DFT results

| compound | space group | system | method | ground-state q<sub>Bader</sub>(O) [e] | change in O Bader charge relative to the perfect crystal [e] |
|---|---|---|---|---|---|
| monoclinic hafnia | No. 14 | Nb replacing Hf neighboring Si replacing Hf, charge +1, atom: O with 1 Si at 1.70 Å and 3 Hf at 2.38 to 2.79 Å, 1.7 Å from the defect | DFT (r2SCAN) | -1.51 | -0.16 |